Computed values

Within LAK, AgCu2AsSe2S2 [Fmm2, no. 42] (remark: doubtful: it includes the strain energy of another functional's geometry) is found to have a ΔH_mix relative to AgCu2AsS4 (I-42m) and AgCu2AsSe4 (I-42m) of 7.320 meV atom⁻¹. Within DFT (PBEsol), AgCu2AsSe3S [Cm, no. 8] is found to have a ΔH_mix relative to AgCu2AsS4 (I-42m) and AgCu2AsSe4 (I-42m) of 1.616 meV atom⁻¹.